Task: estimate the HSE06-D3//r2SCAN+rVV10 result for 1,2,4-triazole adsorbed on amorphous SiO2 with 4.1 OH per nm² (coverage 0.69 per nm², intact) (remark: the same calculation in r2SCAN+rVV10 missed its lab check; distant slab atoms move, so it may depend on the cell's size; one small patch, and a learned potential made the glass; the surface is metastable, as it has a lower form).
Answer: adsorption energy (negative if bound) -1.23 eV